Computed values

Compound, Space group, Case, Theory, Remark, Result
Cd2CoPtN, P4/mmm, -, HSE06, -, E_form 0.29 eV atom⁻¹
CsKNaYCl₆, "F4̄3m, cubic", -, LDA, -, E_form -2.30 eV atom⁻¹
Ag7Cu, R-3m, -, PBEsol, -, volume 16.0 Å³/atom
C₂INO, "P1̄, triclinic", -, rev-vdW-DF2, -, volume 20.6 Å³/atom
Cu₂GeS₃, "Imm2, orthorhombic", under biaxial strain of +4.5% in the (100) plane, r2SCAN, -, longest Ge bond length in the first coordination shell 2.368 Å; lattice strain Δd/d0 of the (100) planes -3.474 %
FeCoSe₃, "Cmc2₁, orthorhombic", -, r2SCAN, doubtful, density of states within about 0.2 eV of the Fermi energy 0.372 states/eV per atom
Pb3Hg2S4Te, R3m, at 6 GPa, PET-MAD-S 1.6 (machine-learned potential), -, volume 23.8 Å³/atom
Ru₂PdNi₃GeSi₂, "Amm2, orthorhombic", "67% unlike-species pairs, Amm2 ordering", PBEsol, -, volume 12.2 Å³/atom